r2SCAN gives neutral Au(In) (site 4 of 4) in Au7AgIn6Sn2 in Pmm2, #25 (32-atom cell, from the pure elements) a formation energy of 0.66 eV.